DFT results

Calculations on the point defect V_O⁰ (site 3 of 3) in Sr₂Zn₃O₅ (Immm, orthorhombic) (50-atom cell, from the pure elements) with r2SCAN+D3(BJ)-ATM yield a formation energy E_f of 4.41 eV.

With hybrid DFT (HSE06), we obtain for a neutral Ga-on-Mg antisite (12-fold site) in Mg3ZnGa4 (P-1) (32-atom cell, from the pure elements) (remark: doubtful: it includes the strain energy of another functional's geometry) a formation energy E_f of 0.07 eV.

With hybrid DFT (HSE06), we obtain for a neutral Zn vacancy (12-fold site) in CaZn2 (P63/mmc) (36-atom cell, Zn-rich) (remark: doubtful: it includes the strain energy of another functional's geometry) a formation energy E_f of 1.06 eV.

Calculations on the point defect V_Ti⁰ in ferrous dititanate (FeTi₂O₅) (P1̄, triclinic) (32-atom cell, from the pure elements) with DFT (PBEsol) (remark: doubtful: two programs disagree under PBEsol) yield a formation energy E_f of 6.16 eV.

With DFT (PBEsol), we obtain for a neutral Hf vacancy (site 3 of 3) in Hf5C3Sn2 (C2/m) (30-atom cell, from the pure elements) a formation energy E_f of 4.97 eV.

Calculations on the point defect Ru_Al⁰ (site 1 of 6) in WRuCu₂Al₆ (Amm2, orthorhombic) (30-atom cell, from the pure elements) with r2SCAN+D3(BJ)-ATM yield a formation energy E_f of 0.42 eV.

Calculations on the point defect V_Sn⁰ (site 2 of 2) in ordered Sn₁.₅Si₁.₅N₄ (C2, monoclinic) (28-atom cell, from the pure elements) with DFT (PBEsol) yield a formation energy E_f of 7.85 eV.

Calculations on the point defect V_Hg⁰ (site 3 of 3) in ordered Cd₀.₄Hg₀.₆S₀.₂Te₀.₈ (Cm, monoclinic) (30-atom cell, from the pure elements) with mBEEF yield a formation energy E_f of 1.70 eV.

With hybrid DFT (HSE06), we obtain for a neutral Hg-on-Cd antisite (site 4 of 5) in Cd5Hg2ZnS8 (P1) (32-atom cell, from the pure elements) a formation energy E_f of 1.09 eV.

Calculations on a neutral Co vacancy in NbCo2Al3 (P4/mmm) (24-atom cell, from the pure elements) with DFT (PBEsol) yield a formation energy E_f of 1.28 eV.

With DFT (r2SCAN), we obtain for the point defect Oᵢ⁰ in LaCo₂B₂ (I4/mmm, tetragonal) (25-atom cell, from the pure elements) a formation energy E_f of -4.14 eV.

With DFT (PBEsol), we obtain for the point defect Fᵢ⁰ in Ca₂AsI (R3̄m, rhombohedral) (28-atom cell, from the pure elements) a formation energy E_f of -2.94 eV.

With DFT (PBEsol), we obtain for the point defect V_Fe⁰ in TiFeSi (P6̄2m, hexagonal) (27-atom cell, from the pure elements) a formation energy E_f of 1.72 eV.

Calculations on the point defect Zn_Hg⁰ in ordered Hg₀.₄Zn₀.₆Se (Cm, monoclinic) (30-atom cell, from the pure elements) with hybrid DFT (HSE06) yield a formation energy E_f of -1.08 eV.

With DFT (r2SCAN), we obtain for a neutral B vacancy (site 3 of 3) in TiTaB3 (Cmcm) (50-atom cell, from the pure elements) a formation energy E_f of 3.06 eV.

Calculations on the point defect V_Na⁰ in KNaPdS₂ (Cmc2₁, orthorhombic) (50-atom cell, from the pure elements) with DFT (r2SCAN) yield a formation energy E_f of 2.57 eV.